crystal; case; functional; remark; result
monoclinic gallium sesquioxide; complex of lithium at the gallium position and calcium at the gallium position (Li(Ga)–Ca(Ga)), charge -2, spin 1/2, on the Ga site with 4 O at a mean 1.84 Å and the Ga site with 6 O at a mean 2.00 Å, about C1 symmetry, nucleus: O with 3 Ga at 1.84 to 1.96 Å, 2.76 Å from the atom with the most spin; DFT-HSE06; -; "¹⁷O principal hyperfine coupling constant (smallest in magnitude) -0.37 MHz; intermediate-magnitude principal value of the ¹⁷O hyperfine tensor -0.48 MHz; oxygen-17 hyperfine interaction tensor eigenvalue farthest from zero -10.6 MHz; core contribution to the ¹⁷O Fermi contact term 2.45 MHz"
hydrogenated amorphous silicon, with 10% H (modelled as H12Si108); reaction Si-H + HBr → Si-Br + H2 of one molecule with one Si-H bond, at one 1.5 Å bond picked for a low product, with the attacked Si bonded to 1 H and 3 Si, and the leaving H to 1 Si; PBE0-D3(BJ) on r²SCAN+rVV10 geometries; a learned potential made the glass; "calculated band gap at Γ of the host cell before the molecule is added 2.23 eV; calculated cell bandgap at the Γ point with the molecule adjacent, prior to reaction 2.23 eV; calculated HOMO–LUMO gap of the transition-state cell at Γ 2.13 eV; calculated zone-centre energy gap of the cell at the product geometry 2.21 eV"